According to DFT (PBEsol), CaLi2S4Sn (space group Pmn2_1) has a lowest eigenvalue of the piezoelectric strain tensor d_3jk (field along polar axis 3) of -30.0 pC/N, a highest piezoelectric coupling k² for thickness-shear vibration of 37.7 %, a max. clamped-film piezoelectric constant e31,f of 1.28 C m⁻² and a highest thin-film figure of merit for energy harvesting (e31,f²/ε) of 15.8 GPa.

At the r2SCAN meta-GGA level, BiMoO6Sc (space group Pca2_1) shows a lowest eigenvalue of the piezoelectric strain tensor d_3jk (field along polar axis 3) of 0.3 pC/N, a highest piezoelectric coupling k² for thickness-shear vibration of 12.6 %, a max. clamped-film piezoelectric constant e31,f of 1.09 C m⁻² and a highest thin-film figure of merit for energy harvesting (e31,f²/ε) of 5.9 GPa.

At the r2SCAN+rVV10 level, F5K5O6Ti3 (space group P2_1) shows a lowest eigenvalue of the piezoelectric strain tensor d_3jk (field along polar axis 3) of -4.3 pC/N, a highest piezoelectric coupling k² for thickness-shear vibration of 60.7 %, a max. clamped-film piezoelectric constant e31,f of 3.00 C m⁻² and a highest thin-film figure of merit for energy harvesting (e31,f²/ε) of 36.7 GPa.

According to r2SCAN meta-GGA, BiLuMoO6 (space group Pca2_1) has a lowest eigenvalue of the piezoelectric strain tensor d_3jk (field along polar axis 3) of 2.2 pC/N, a highest piezoelectric coupling k² for thickness-shear vibration of 15.3 %, a max. clamped-film piezoelectric constant e31,f of 0.88 C m⁻² and a highest thin-film figure of merit for energy harvesting (e31,f²/ε) of 3.5 GPa.

At the DFT (PBEsol) level, CeO6Zr2 (space group Pca2_1) shows a lowest eigenvalue of the piezoelectric strain tensor d_3jk (field along polar axis 3) of -2.3 pC/N, a highest piezoelectric coupling k² for thickness-shear vibration of 1.5 %, a max. clamped-film piezoelectric constant e31,f of 1.30 C m⁻² and a highest thin-film figure of merit for energy harvesting (e31,f²/ε) of 6.1 GPa.

At the r2SCAN meta-GGA level, CsNb3O6(SeO3)(TeO3) (space group P63) shows a lowest eigenvalue of the piezoelectric strain tensor d_3jk (field along polar axis 3) of 2.4 pC/N, a highest piezoelectric coupling k² for thickness-shear vibration of 2.4 %, a max. clamped-film piezoelectric constant e31,f of 0.43 C m⁻² and a highest thin-film figure of merit for energy harvesting (e31,f²/ε) of 2.0 GPa.

According to DFT (PBEsol), NaSnF3 (space group R3c) has a lowest eigenvalue of the piezoelectric strain tensor d_3jk (field along polar axis 3) of 12.4 pC/N, a highest piezoelectric coupling k² for thickness-shear vibration of 64.7 %, a max. clamped-film piezoelectric constant e31,f of 1.15 C m⁻² and a highest thin-film figure of merit for energy harvesting (e31,f²/ε) of 11.3 GPa.

According to r2SCAN meta-GGA, CsO12SeTeV3 (space group P6_3) has a lowest eigenvalue of the piezoelectric strain tensor d_3jk (field along polar axis 3) of 3.2 pC/N, a highest piezoelectric coupling k² for thickness-shear vibration of 1.4 %, a max. clamped-film piezoelectric constant e31,f of 0.38 C m⁻² and a highest thin-film figure of merit for energy harvesting (e31,f²/ε) of 1.7 GPa.

According to r2SCAN meta-GGA, AsF6Sb (space group Fdd2) has a lowest eigenvalue of the piezoelectric strain tensor d_3jk (field along polar axis 3) of -22.3 pC/N, a highest piezoelectric coupling k² for thickness-shear vibration of 45.6 %, a max. clamped-film piezoelectric constant e31,f of 0.59 C m⁻² and a highest thin-film figure of merit for energy harvesting (e31,f²/ε) of 6.0 GPa.

According to r2SCAN meta-GGA, LiSSe6SiY3 (space group P6_3) has a lowest eigenvalue of the piezoelectric strain tensor d_3jk (field along polar axis 3) of -49.1 pC/N, a highest piezoelectric coupling k² for thickness-shear vibration of 35.4 %, a max. clamped-film piezoelectric constant e31,f of 2.34 C m⁻² and a highest thin-film figure of merit for energy harvesting (e31,f²/ε) of 21.9 GPa.

According to r2SCAN meta-GGA, BBaH5 (space group P6_3mc) has a lowest eigenvalue of the piezoelectric strain tensor d_3jk (field along polar axis 3) of -9.6 pC/N, a highest piezoelectric coupling k² for thickness-shear vibration of 13.1 %, a max. clamped-film piezoelectric constant e31,f of 0.52 C m⁻² and a highest thin-film figure of merit for energy harvesting (e31,f²/ε) of 2.8 GPa.

According to r2SCAN meta-GGA, Li2WO4·H2O (space group P2_1) has a lowest eigenvalue of the piezoelectric strain tensor d_3jk (field along polar axis 3) of -7.9 pC/N, a maximum shear-mode piezoelectric charge coefficient of 19.2 pC/N and a highest piezoelectric coupling k² for thickness-shear vibration of 9.4 %.

According to DFT (PBEsol), Bi2LaO6Sb (space group Cmc2_1) has a lowest eigenvalue of the piezoelectric strain tensor d_3jk (field along polar axis 3) of -4.3 pC/N, a highest piezoelectric coupling k² for thickness-shear vibration of 4.1 %, a max. clamped-film piezoelectric constant e31,f of 0.95 C m⁻² and a highest thin-film figure of merit for energy harvesting (e31,f²/ε) of 2.2 GPa.

At the r2SCAN meta-GGA level, Ga2GeS5 (space group Imm2) shows a lowest eigenvalue of the piezoelectric strain tensor d_3jk (field along polar axis 3) of -0.3 pC/N, a highest piezoelectric coupling k² for thickness-shear vibration of 1.9 %, a max. clamped-film piezoelectric constant e31,f of 0.19 C m⁻² and a highest thin-film figure of merit for energy harvesting (e31,f²/ε) of 0.5 GPa.

According to r2SCAN meta-GGA, Cs2Mo3O12Se (space group P6_3) has a lowest eigenvalue of the piezoelectric strain tensor d_3jk (field along polar axis 3) of -2.9 pC/N, a highest piezoelectric coupling k² for thickness-shear vibration of 12.0 %, a max. clamped-film piezoelectric constant e31,f of 0.42 C m⁻² and a highest thin-film figure of merit for energy harvesting (e31,f²/ε) of 2.3 GPa.

At the DFT (PBEsol) level, CaLaLiN2 (space group P3m1) shows a lowest eigenvalue of the piezoelectric strain tensor d_3jk (field along polar axis 3) of -8.5 pC/N, a highest piezoelectric coupling k² for thickness-shear vibration of 56.7 %, a max. clamped-film piezoelectric constant e31,f of 5.17 C m⁻² and a highest thin-film figure of merit for energy harvesting (e31,f²/ε) of 50.4 GPa.

According to r2SCAN meta-GGA, CLiNS (space group Pmn2_1) has a lowest eigenvalue of the piezoelectric strain tensor d_3jk (field along polar axis 3) of -5.7 pC/N, a maximum shear-mode piezoelectric charge coefficient of 11.4 pC/N and a highest piezoelectric coupling k² for thickness-shear vibration of 1.8 %.